DFT results

ωB97M-V//r2SCAN+rVV10 predicts that the reaction BuSH → SBu* + H* (by S-H scission, opening one of the surface's Si-O bonds; BuSH = butanethiol) on α-cristobalite SiO2(101) surface with 4.9 Si-H groups per nm² (1.63 nm² supercell) (remark: r2SCAN+rVV10 missed its lab check on barriers) has an activation barrier (from the adsorbed state) of 1.90 eV and a transition-state energy (relative to the separated reactants) of 1.43 eV.